r²SCAN+rVV10 gives the band of the rock of CH3 bonded to Si (the lower in wavenumber of 2 such; 2 modes per cell) on amorphous SiO2 with 4.1 Si-CH3 per nm² (supercell cross-section 1.5 nm²) (remark: such values missed their lab check in r2SCAN+rVV10; one small patch, and a learned potential made the glass) a lower end of the band's harmonic frequency range of 703 1/cm and a harmonic vibrational frequency of the band's highest mode of 737 1/cm. r²SCAN+rVV10 gives the band of the umbrella of CH3 bonded to O (mixed with the antisymmetric deformation of CH3 bonded to O; 3 modes per cell) at the reacting site after the step Si-H* + Si(nPr)(OMe)3 → Si-Si(nPr)(OMe)2* + MeOH on H-passivated Si(100)-2×1 surface made up of H–Si–Si–H dimers (supercell cross-section 1.2 nm²) (remark: the product may have lower forms) a lower end of the band's harmonic frequency range of 1459 1/cm and a harmonic vibrational frequency of the band's highest mode of 1467 1/cm. r²SCAN+rVV10 predicts that the band of the umbrella of CH3 bonded to N (2 modes per cell) at the reacting site after the step Ge-H* + SiMe3(NMe2) → Ge-NMe2* + SiHMe3 on H-passivated Ge(100)-2×1 surface made up of H–Ge–Ge–H dimers (supercell cross-section 1.3 nm²) (remark: the product may have lower forms) has a lower end of the band's harmonic frequency range of 1418 1/cm and a harmonic vibrational frequency of the band's highest mode of 1445 1/cm. r²SCAN+rVV10 predicts that the band of the symmetric C-H stretch of CH3 bonded to Si (2 modes per cell) at the reacting site after the step N-H* + SiMe2(NMe2)2 → N-SiMe2(NMe2)* + HNMe2 on β-Si<sub>3</sub>N<sub>4</sub>(0001) with surface densities of 6.0 nm⁻² for NH<sub>2</sub> and 6.0 nm⁻² for NH (supercell cross-section 1.5 nm²) (remark: such values missed their lab check in r2SCAN+rVV10; the product may have lower forms) has a lower end of the band's harmonic frequency range of 2997 1/cm and a harmonic vibrational frequency of the band's highest mode of 3001 1/cm. r²SCAN+rVV10 predicts that the band of the Mo-Cl stretch of Cl bonded to Mo (2 modes per cell) at the reacting site after the step O-H* + MoCl5 → O-MoCl4* + HCl on hydroxylated α-Al<sub>2</sub>O<sub>3</sub>(0001) slab bearing 15.3 bridging OH per square nanometer of surface (supercell cross-section 1.4 nm²) (remark: such values missed their lab check in r2SCAN+rVV10; the product may have lower forms; less sure, as it couples to atoms that were held) has a lower end of the band's harmonic frequency range of 348 1/cm and a harmonic vibrational frequency of the band's highest mode of 366 1/cm. r²SCAN+rVV10 predicts that the band of the skeletal bend at Si bonded to two C, N and O (the lower in wavenumber of 2 such; 2 modes per cell) at the reacting site after the step O-H* + SiMe2(NMe2)2 → O-SiMe2(NMe2)* + HNMe2 on hydroxylated monoclinic HfO<sub>2</sub>(-111) with terminal and bridging OH densities of 2.3 and 2.3 nm⁻² respectively (supercell cross-section 1.3 nm²) (remark: such values missed their lab check in r2SCAN+rVV10; the product may have lower forms; less sure, as it couples to atoms that were held) has a lower end of the band's harmonic frequency range of 359 1/cm and a harmonic vibrational frequency of the band's highest mode of 379 1/cm. r²SCAN+rVV10 predicts that the band of the scissor of OH2 bonded to Al (the lower in wavenumber of 2 such; 2 modes per cell) on AlN(0001) with 0.75 ML OH and 0.25 ML H<sub>2</sub>O on the top-layer Al atoms (supercell cross-section 1.0 nm²) (remark: the slab has an unscreened polarization field; noisy force constants) has a lower end of the band's harmonic frequency range of 1527 1/cm and a harmonic vibrational frequency of the band's highest mode of 1548 1/cm. r²SCAN+rVV10 gives the band of the rock of SiH3 bonded to Si (2 modes per cell) at the reacting site after the step Si2H6(g) → Si2H5* + H* (at the two atoms of one dimer (bare Si and bare Si)) on clean Si0.25Ge0.75(001)-2×1 (2.5 nm² cell) (remark: the product may have lower forms) a lower end of the band's harmonic frequency range of 487 1/cm and a harmonic vibrational frequency of the band's highest mode of 513 1/cm. r²SCAN+rVV10 predicts that the band of the antisymmetric deformation of CH3 bonded to N (mixed with the umbrella of CH3 bonded to N; the higher in wavenumber of 2 such; 2 modes per cell) at the reacting site before the step NMe2* + H* → HNMe2 (earlier: HNMe2 dissociates at a bond to H) on clean (0001) surface of ruthenium (supercell cross-section 1.0 nm²) (remark: such values missed their lab check in r2SCAN+rVV10) has a lower end of the band's harmonic frequency range of 1471 1/cm and a harmonic vibrational frequency of the band's highest mode of 1490 1/cm. r²SCAN+rVV10 gives the band of the torsion of OH2 bonded to Zn (mixed with the bend of OH bonded to Zn; 4 modes per cell) on hydroxylated wurtzite ZnO(10-10), with 3.0 terminal OH, 3.0 bridging OH and 3.0 H2O per nm² (1.3 nm² cell) (remark: such values missed their lab check in r2SCAN+rVV10) a lower end of the band's harmonic frequency range of 796 1/cm and a harmonic vibrational frequency of the band's highest mode of 809 1/cm. r²SCAN+rVV10 predicts that the band of the Si-H stretch of SiH2 bonded to two Si (2 modes per cell) at the reacting site after the step Si2H6(g) → Si2H5* + H* (at the two atoms of one dimer (bare Si and bare Si)) on clean Si0.75Ge0.25(001)-2×1 (supercell cross-section 2.4 nm²) (remark: the product may have lower forms) has a lower end of the band's harmonic frequency range of 2173 1/cm, a harmonic vibrational frequency of the band's highest mode of 2205 1/cm, a harmonic IR band position for out-of-plane polarization of 2191 1/cm and a band position (harmonic, electric vector parallel to the surface) of 2182 1/cm. r²SCAN+rVV10 predicts that the band of the bend of OH bonded to Ga (the lower in wavenumber of 2 such; 2 modes per cell) on GaN(0001) with 0.75 ML OH and 0.25 ML H<sub>2</sub>O on the top-layer Ga atoms (supercell cross-section 1.0 nm²) (remark: the slab has an unscreened polarization field) has a lower end of the band's harmonic frequency range of 851 1/cm and a harmonic vibrational frequency of the band's highest mode of 877 1/cm.